DFT results

ZnSiO$_3$ [R32, No. 155], -1% (0001) biaxial strain by DFT (PBE) -> lattice constant a 4.921 Å, lattice constant c 12.96 Å, density 5.186 g/cm³, mean distance to the nearest neighbour 1.846 Å, shortest distance from Si to its first shell of neighbours 1.795 Å, longest distance from Si to its first shell of neighbours 1.857 Å [measured: unstrained ZnSiO3 (ilmenite, R-3): density = 5.253 g/cm³ (X-ray density, powder X-ray diffraction)]
Pb$_2$TiHfO$_6$ [P4/mmm, No. 123] by r2SCAN meta-GGA -> lattice constant a 4.049 Å, lattice constant c 8.017 Å, density 9.310 g/cm³, mean distance to the nearest neighbour 2.145 Å, shortest distance from O to its first shell of neighbours 1.921 Å, longest distance from O to its first shell of neighbours 2.088 Å
K2AgI3 [P-3m1] by r2SCAN meta-GGA -> lattice constant a 4.717 Å, lattice constant c 11.91 Å, density 4.103 g/cm³, mean distance to the nearest neighbour 3.319 Å
TiSnS$_4$ [Imma, No. 74], uniaxial strain ε = +1% along [001] by DFT (PBE) -> lattice constant a 6.967 Å, lattice constant b 7.408 Å, lattice constant c 10.49 Å, density 3.618 g/cm³, mean distance to the nearest neighbour 2.483 Å, shortest distance from Sn to its first shell of neighbours 2.570 Å